Computed values

* Hg1 Lu2 O4 (No. 12), (001) face: r2SCAN E_surf 0.67 J m⁻²
* ScZr2Ga2 (P4/mbm), (100) surface: r2SCAN E_surf 1.74 J m⁻²
* Ho3 O6 Sc1 (No. 148), (11-23) face: r²SCAN+rVV10 E_surf 1.66 J m⁻²
* La2RuRh4B4 (Fmmm), (111) surface: r2SCAN E_surf 1.94 J m⁻²
* As2 Pd2 Sr1 (No. 139), (105) face: r2SCAN E_surf 0.72 J m⁻²
* ordered Mg0.4Cd0.2Zn0.4Se (No. 36), (310) face: r²SCAN+rVV10 E_surf 0.52 J m⁻²
* Zr3CdO (Pm-3m), (211) surface: r2SCAN E_surf 1.58 J m⁻²
* C1 V3 (No. 63), (010) face: r2SCAN E_surf 2.60 J m⁻²